adsorbed CH2CCH on Cu(111) was studied in rev-vdW-DF2, where its net Bader charge on the adsorbate equals -0.45 e, its work function change on adsorption (one adsorbate per 0.9 nm²) equals -0.71 eV and its highest harmonic wavenumber of the adsorbate equals 3092 cm-1. Within RPBE//rev-vdW-DF2, the reaction AlH3(N(CH3)3)* → AlH3* + N(CH3)3* on Al/Co-terminated CoAl(110) (remark: this method puts whole depositions too far uphill) is found to have a reaction energy (each species adsorbed separately) of 0.38 eV. Within DFT (LDA), perovskite CaTiO3 ((111) film clamped to the lattice of SrRuO3, space group Pc, pseudocubic axes a ≤ b ≤ c) (remark: not checked against measurements; the cell is polar, so this may be a frozen ferroelectric's response) is found to have an ionic polarization from formal charges of 11.2 μC/cm². Within HSE06 (relaxed in HSE06), hydrogen interstitial (H_i) in amorphous Ga-Zn oxide with Ga:Zn = 1:1 (Fermi level at the conduction band edge, relative to ½H2) (remark: a learned potential made the glass; not checked against measurements; some of its traps are shallow in r2SCAN, and may ionise in a larger cell) is found to have a standard deviation over sites of the formation energy (charge -1) of 0.31 eV. the gas-phase reaction Hf(CH3O)3Cp + B(OH)(OSiH3)2 → Hf(OB(OSiH3)2)(CH3O)3 + CpH (second reactant: a molecular model of boron's hydroxyl; surface modeled: silica) was studied in r²SCAN-D4//ωB97X-D3(BJ) (remark: not checked against measurements; another of the model's groups binds in the highest saddle, which may lie too low; part of the path wasn't followed, so the barrier may be higher), where its activation enthalpy at 298 K (from separated reactants, singlet path) equals 31.4 kJ/mol. The band of the symmetric Si-C stretch of CH3 bonded to Si (mixed with the skeletal bend at Al bonded to four N; one mode per cell) at the reacting site after the step SiMe3(NMe2) → SiMe3* + NMe2* on bare AlN(10-10) (0.9 nm² cell) was studied in r²SCAN+rVV10 (remark: the product may have lower forms), where its harmonic wavenumber equals 647 cm-1 and its harmonic wavenumber with D in place of H equals 598 cm-1. Within CCSD(T)//ωB97X-D3(BJ), the gas-phase dissociative ionization e⁻ + Rh(OH) → Rh + OH⁺ + 2 e⁻ (remark: not checked against measurements; a ground state's spin is unsure; an atom's spin-orbit lowering may be too small) is found to have a thermochemical threshold energy at 0 K of 15.94 eV. the surface reaction CH3N(C)CH2CCH_ads → CH3N(C)CH2C_ads + CH_ads over Ni(111) was studied in optB88-vdW//rev-vdW-DF2 (remark: not checked against measurements), where its reaction energy (each species adsorbed separately) equals 0.41 eV. Within ωB97M-V//ωB97X-D3(BJ), gaseous W(C6H6)(CO)2 (name: (benzene)dicarbonyltungsten) (remark: not checked against measurements; spin-contaminated) is found to have an anion vertical detachment energy of 1.79 eV. Within rev-vdW-DF2, Ni(PF3)3 adsorbed on Si-terminated NiSi2(111) is found to have a net Bader charge on the adsorbate of -0.15 e, a work function change on adsorption (one adsorbate per 1.54 nm²) of 0.12 eV and a highest harmonic wavenumber of the adsorbate of 854 cm-1. Substitutional Ru on the Ga site (Ru_Ga) in ZB GaAs (spin magnetic moments of 1 and 2 μB in charge states 0 and -1, respectively) was studied in hybrid DFT (HSE06) (remark: the spin is unsure; such barriers missed their lab check, and real ones can be far lower), where its Marcus capture barrier (electron capture at charge 0) equals 0.02 eV and its Marcus capture barrier (hole capture at charge -1) equals 1.20 eV. the ligand exchange reaction [Fe(H2O)6]³⁺ + C5H8NO2⁻ → [Fe(C5H9NO2)(OH)(H2O)4]²⁺ + H2O in water (ligand, in any protonation state: L-prolinate) was studied in ωB97M-V/SMD//B3LYP-D4 with no outer waters (remark: this method missed its lab check; the method's mean absolute error on like measurements is 8.1 log units), where its log10 of the binding constant at 25 °C equals 25.6 and its standard Gibbs energy of reaction at 25 °C equals -146.3 kJ/mol. the reaction Al(C2H5)2Cl* → Al(C2H5)2* + Cl* on Al-terminated RuAl(100) was studied in r²SCAN+rVV10//rev-vdW-DF2 (remark: the same calculation in rev-vdW-DF2 missed its lab check; the saddle has no imaginary mode on a rigid slab; the top lies below the separated reactants or products), where its activation barrier from the adsorbed reactant equals 0.65 eV and its energy of the transition state relative to the gas-phase reactant equals -1.47 eV. The recoil ejection of SiF3 from the surface of Si0.5Ge0.5(100)-(2×1), with one H on each dimer atom, then modified (H replaced by F: 4.9 per nm²) (kick along the outward normal to the group SiF3 as a whole, which has 1 Si-Ge bond to the surface and whose Si lies 0.89 Å below the highest atom, 1.22 nm² cell at 0 K) was studied in RPBE on r²SCAN geometries (remark: not checked against measurements), where its frozen-atom removal energy (to take neutral SiF3 far away with every atom frozen) equals 2.48 eV. a single Ru interstitial in amorphous SiO2 containing one OH group for every six Si atoms (total cell charge +1, mean over cells of the lowest-energy site) was studied in DFT (r2SCAN) (remark: the glass is a bond-switching model), where its Bader charge of Ru equals 1.11 e and its net spin moment equals 2.3 μB. Within hybrid DFT (HSE06), AuGa in Pnma (r2SCAN structure, axes b < a < c) is found to have a ballistic conductance per area (across the (111) plane) of 0.568 ×10¹⁵ S/m². the gas-phase reaction CoCp(CO)(py) → CoCp(py) + CO (py: pyridine) was studied in a collision-limit estimate on PBE0-D3(BJ) (remark: not checked against measurements; a ground state's spin is unsure), where its log10 of an upper bound on the high-pressure rate constant in s⁻¹ (200 °C) equals 4.2, its log10 of an upper bound on the high-pressure rate constant in s⁻¹ (300 °C) equals 6.5 and its log10 of an upper bound on the high-pressure rate constant in s⁻¹ (400 °C) equals 8.1. An H atom (neighbours In at 1.86 Å (which has 4 O), In at 1.90 Å (5 O); nearest O at 2.69 and 2.78 Å) at an O vacancy holding one H (charge +1; as H on metal; the missing O was bonded to 2 In and 1 Ga; nearest metals In at 2.0 Å, In at 2.2 Å, Ga at 2.9 Å, In at 3.3 Å and In at 3.9 Å) in amorphous In-Ga-Zn oxide (In:Ga:Zn = 4:1:1) was studied in HSE06 on r²SCAN geometries (remark: such values missed their lab check, which had only other elements; a learned potential made the glass; includes a lasting rearrangement of the glass), where its quadrupole coupling C_Q of ²H equals 0.080 MHz and its field-gradient asymmetry η equals 0.02. a single Ru adatom on Ru(0001) with Au in a quarter of its top layer was studied in transition-state theory on RPBE with r²SCAN+rVV10's prefactor (remark: not checked against measurements; the added element's arrangement is assumed), where its rate per path of hopping in the easiest direction (25 °C) equals 1.2e-13 s⁻¹, its rate per path of hopping in the easiest direction (100 °C) equals 1.7e-08 s⁻¹, its rate per path of hopping in the easiest direction (250 °C) equals 0.013 s⁻¹ and its rate per path of hopping in the easiest direction (400 °C) equals 24 s⁻¹. Interstitial W in cubic BAs in F-43m (in the growth that favours it most, with chemical potentials relative to the elements of -0.61 eV for W) was studied in r²SCAN with HSE06 band edges (remark: a lower state may be missing; not checked against measurements), where its formation energy with Fermi level at valence band top (charge +2) equals 6.18 eV, its formation energy with Fermi level at valence band top (charge +1) equals 6.34 eV, its formation energy with Fermi level at valence band top (charge 0) equals 7.04 eV, its formation energy with Fermi level at valence band top (charge -1) equals 8.98 eV and its formation energy with Fermi level in mid gap equals 7.04 eV. Within harmonic transition-state theory on r²SCAN+rVV10//rev-vdW-DF2, the reaction Al(N(CH3)2)3* → Al(N(CH3)2)2* + N(CH3)2* on Al-terminated θ-CuAl2(001) (remark: the same calculation in rev-vdW-DF2 missed its lab check on barriers) is found to have a log10 of the forward rate constant in s⁻¹ (200 °C) of 2.0, a log10 of the forward rate constant in s⁻¹ (300 °C) of 4.0, a log10 of the forward rate constant in s⁻¹ (400 °C) of 5.4, a log10 of the backward rate constant in s⁻¹ (300 °C, per site at unit coverages) of 4.6 and a log10 of the reaction probability per collision from the gas (300 °C) of 0.0. rutile TiO2 with 1 Ti replaced by Y and 1 by Sb in a supercell of 8 formula units (lowest-energy config. found, stress = 0, SG C2/m, ideal rutile axes a ≤ b) was studied in PBEsol on r²SCAN+rVV10 geometries (remark: not checked against measurements), where its mean Born effective charge of Ti along a equals 5.60 e, its mean Born effective charge of Ti along b equals 5.60 e, its mean Born effective charge of Ti along c equals 6.46 e, its mean Born effective charge of Sb along a equals 5.42 e, its mean Born effective charge of Sb along b equals 5.42 e and its mean Born effective charge of Sb along c equals 5.38 e. polar o-Hf0.5Zr0.5O2 with 6.25% of the cations replaced by Y and 1.56% of the O sites left vacant as compensation ((111)-oriented film, ε = 0% (biaxial), one Hf15Zr15Y2O63 special quasirandom structure, monodomain, x1 along the long cell axis, x3 along P referenced to fluorite) was studied in DFT (PBEsol) (remark: not checked against measurements), where its piezoelectric constant e33 equals -1.25 C/m², its piezoelectric constant e31 equals -1.19 C/m², its piezoelectric constant e32 equals -1.44 C/m², its piezoelectric constant e15 equals -0.18 C/m² and its piezoelectric constant e24 equals 0.71 C/m². the coincidence interface of Ru(0001) with Ti-terminated TiN(111) (16:13 supercell match, relative rotation 13.9°, with the strain (0.3% and 0.3%) applied to TiN) was studied in DFT (r2SCAN) (remark: this method missed its lab check; an idealized interface), where its work of adhesion equals 5.19 J/m². the aqueous conversion of [Al(C2H5O7P2)(H2O)4] (octahedral, singlet, ligand bound by 2 phosphoryl O, protonated at alcohol O and phosphoryl O) to [Al(C2H6O7P2)(OH)(H2O)3] (octahedral, singlet, ligand bound by 2 phosphoryl O, protonated at alcohol O and phosphoryl O ×2) (balanced by liquid water; ligand, in any protonation state: 1-hydroxyethane-1,1-diphosphonate) was studied in r²SCAN-D4/SMD//B3LYP-D4 with no outer waters (remark: not checked against measurements), where its standard Gibbs energy change at 25 °C equals 5.6 kJ/mol. An O atom (bonded to 2 Ga and 1 Zn; 2.96 Å from the defect) at an O vacancy holding one H (charge +1; as H on metal; the missing O was bonded to 1 In, 2 Ga and 1 Zn; nearest metals Ga at 1.8 Å, Zn at 2.1 Å, In at 2.3 Å, Ga at 2.3 Å and Ga at 3.4 Å) in a-InGaZnO4 was studied in DFT (r2SCAN) (remark: not checked against measurements; a learned potential made the glass; without the cell's charged background, about 0.2 eV higher per unit of positive charge; with the core hole its sign may differ), where its initial-state O 1s binding-energy shift (relative to its element's mean in the defect-free film) equals -0.08 eV and its initial-state O 1s binding-energy shift (relative to the same atom without the defect) equals 0.07 eV. Cu on Cd's site in zinc-blende CdTe in F-43m (in the growth that favours it most, with chemical potentials relative to the elements of -0.14 eV for Cu and -1.03 eV for Cd) was studied in r²SCAN+rVV10 with HSE06 band edges (remark: not checked against measurements), where its formation energy with Fermi level at valence band top (charge 0) equals 0.65 eV, its formation energy with Fermi level at valence band top (charge -1) equals 1.16 eV and its formation energy with Fermi level in mid gap equals 0.38 eV. the aqueous equilibrium [MoO3(H2SiO4)]²⁻ + H4SiO4 + H2O ⇌ [MoO3(H3SiO4)2(H2O)]²⁻ (ligand, in any protonation state: silicate) was studied in ωB97M-V/SMD//B3LYP-D4 with no outer waters (remark: not checked against measurements, and ωB97M-V/SMD's mean absolute error on binding constants is 8.1 log units), where its log10 of the equilibrium constant at 25 °C equals -2.4 and its standard Gibbs energy of reaction at 25 °C equals 13.5 kJ/mol. An O atom (bonded to 4 In and 1 Zn at 2.04 to 2.53 Å) in indium zinc oxide (amorphous, 5 In per 1 Zn) (no defects, quench #1) was studied in HSE06 on r²SCAN geometries (remark: such values missed their lab check; a learned potential made the glass), where its quadrupole coupling C_Q of ¹⁷O equals 1.32 MHz. the gas-phase ion-pair formation e⁻ + W(NtBu)2(NMe2) → W(NtBu)2⁺ + NMe2⁻ + e⁻ was studied in r²SCAN-D4//ωB97X-D3(BJ) (remark: not checked against measurements), where its thermochemical threshold energy at 0 K equals 9.90 eV. Within r²SCAN+rVV10, the reaction Si-Si + NH3 → Si-NH2 + H-Si of one molecule with one Si-Si bond in amorphous Si44O66 (SiOₓ, x = 1.5) (at one 2.29 Å bond picked as typical, with the attacked Si bonded to 2 O and 2 Si, and the leaving Si to 1 O and 3 Si at angles of 101°, 104° and 110° to the bond, with the molecule beside it, before it reacts) (remark: the glass is a bond-switching model) is found to have a Bader charge of the attacked Si of 1.53 e, a Bader charge of the leaving Si of 1.20 e, a Bader charge of the molecule's N of -1.20 e and a Bader charge of the transferred H of 0.40 e. Within r²SCAN+rVV10, ordinary Zn–O bond in the vicinity of the interface of amorphous SiO2 on amorphous InGaZnO4 (0.6 Å into the amorphous SiO2 from interface 1, total charge 0, reaction: among the atoms of Zn-O + NH3, a step that breaks In-O, In-O, Zn-O, Zn-O, Zn-O, Si-N and N-H and forms In-O, Zn-N, Zn-O, Zn-N and O-H) (remark: one path at one site in one model; a more direct path may be much lower; may include a change elsewhere in the stack; not checked against measurements) is found to have an energy of the transition state relative to the neutral site alone and NH3 in the gas of 3.10 eV.